{"compound": "Si-substituted Hf0.5Zr0.5O2 with the tetragonal P42/nmc structure and an Si cation fraction of 3.12%", "system": "relaxed lattice parameters and positions (zero stress), one Zr16Hf15SiO64 SQS, no configurational averaging", "method": "r2SCAN+rVV10", "remark": "not checked against measurements", "bulk modulus (Voigt–Reuss–Hill average) [GPa]": 146, "VRH shear modulus [GPa]": 39}